Simulation summary

1. the reaction Al(CH3)2* → Al(CH3)* + CH3* on Rh(100): optB88-vdW//rev-vdW-DF2 (remark: the same calculation in rev-vdW-DF2 missed its lab check; the saddle is mainly another motion than the bond's breaking) transition-state energy relative to the adsorbed reactant 0.07 eV